wurtzite InN in P63mc, (10-10) surface, 12.3 Å film / DFT-PBEsol / E_surf: 1.36 J/m^2
ordered Hg0.75Zn0.25Se0.25S0.25Te0.5 in Cm, No. 8 / DFT (r2SCAN) / volume: 29.6 Å³/atom